Calculated properties

We ran r2SCAN on orthorhombic MnFeCo₄Pd₂Ni₈ (space group Fmmm, no. 69) (remark: doubtful: it includes the strain energy of another functional's geometry) and found that its ΔH_mix relative to FeCo₂PdNi₄ (Pmmm) and MnCo₂PdNi₄ (Pmmm) is 0.190 meV per atom.